Calculated properties

Crystal; Space group; Case; Method; WF [eV]
PrHg6; P4/mmm; (112) surface; r2SCAN meta-GGA; 3.80
PtCaSi (2 0 1); P2_13, no. 198; -; r2SCAN meta-GGA; 3.91
TaHfBa2O6 (1 1 1); Fm-3m, no. 225; -; r2SCAN+rVV10; 3.43
Re2VTa2 (1 1 0); I4mm, no. 107; -; r2SCAN meta-GGA; 4.76
AlGa2Sc (1 1 0); P4/mmm, no. 123; -; r2SCAN meta-GGA; 4.10
Ti4CN2 (2 0 1); Cmmm, no. 65; -; r2SCAN meta-GGA; 3.36
L10 InMg (1 0 1); -; -; r2SCAN meta-GGA; 3.81
Pt2NiTa (2 1 3); I4/mmm, no. 139; nonmagnetic calculation; r2SCAN meta-GGA; 4.88
Ag3Mg4NaSb4 (1 1 0); P-43m, no. 215; -; r2SCAN+rVV10; 4.07
Zr5N4 (3 1 0); I4/m, no. 87; -; r2SCAN meta-GGA; 2.70
ZrNb13N; P4/nmm; (001) surface; r2SCAN meta-GGA; 2.95
Lu2AsTe; R-3m; (10-14) surface; r2SCAN+rVV10; 3.12
PtNiS2 (1 1 1); P4_2/m, no. 84; nonmagnetic calculation; r2SCAN meta-GGA; 5.07
PtCo4 (1 0 1); I4/m, no. 87; -; r2SCAN meta-GGA; 4.31
ScNb4C4H; I4/m; (001) surface; r2SCAN meta-GGA; 3.41
NiLaH4 (0 1 0); Cmcm, no. 63; nonmagnetic calculation; r2SCAN meta-GGA; 2.97